First-principles data

* Cu1 F1 Nb1 O3 (space group P-1, triclinic): r2SCAN+U mass per unit volume 4.95 g/cm³, decomposition energy (negative if stable) 13 meV per atom
* strontium zirconate (SrZrO3) (space group Pnma, orthorhombic), (010) facet: DD-RSH-CAM, as a correction to r2SCAN+rVV10 (remark: from the mean of two faces 1.6 eV apart; about 1.6 eV more on a face of like energy) DD-RSH-CAM ionization potential 6.55 eV, EA (DD-RSH-CAM) -0.06 eV
* Ga5As3Te3 (space group Cm): r2SCAN meta-GGA bulk modulus B0 49 GPa
* zinc-blende yttrium nitride: r2SCAN meta-GGA ΔHf -1.67 eV/atom [lab value: YN (fcc, Fm-3m): formation enthalpy -71.5 kcal/mol, or -1.55 eV/atom (298 K)]
* HgCdO2 (space group C2/m): G0W0 from r2SCAN computed Eg (G0W0) 2.00 eV
* Al5 Ni2 Zr1(101) surface (space group I4/mmm, tetragonal), spin polarisation off: r2SCAN meta-GGA surface energy γ 1.82 J m⁻²
* As8 Ga1 In3 O32 Y4 (space group I-42m, tetragonal): B3LYP ΔHf -1.96 eV/atom
* Ag2 Rb2 Se4 Zr1 (space group C222, orthorhombic): r2SCAN+rVV10 atomic volume 29.4 Å³ per atom
* In31 Ni1 S32 (space group Cm, monoclinic): HSE06 hybrid DFT computed band gap 0.89 eV
* Ca1 Cr1 In1 Se4 (space group Imma, orthorhombic): r2SCAN meta-GGA magnetization M 0.00 μB/atom
* As1 La2 Sn1(111) surface (space group Cmcm, orthorhombic): RPBE ΔE_O (RPBE) -1.41 eV
* Al2 Hf6 Pt1(0001) surface (space group P-62m, hexagonal): the study of adsorption in HSE06 (starting from r2SCAN's structures) (remark: on one of two sides that nearly tie) E_ads of CO (HSE06) -2.976 eV
* Ca1 Ga2 Pt1 (space group Cmcm, orthorhombic): r2SCAN meta-GGA mass per unit volume 8.15 g/cm³, decomposition energy (negative if stable) -9 meV per atom, cohesive energy Ec 4.21 eV/atom, D(EF) 0.41 per eV per atom
* MnMo2S4 (space group C2/m): r2SCAN+rVV10 ΔHf -0.94 eV/atom
* Mn6 Na1 O24 P7 (space group P2_1/m, monoclinic): r2SCAN+U (remark: the magnetic order is undecided) magnetization M 0.00 μB/atom
* NaV4O8 (space group Cm): r2SCAN+U mass per unit volume 4.07 g/cm³, decomposition energy (negative if stable) 47 meV per atom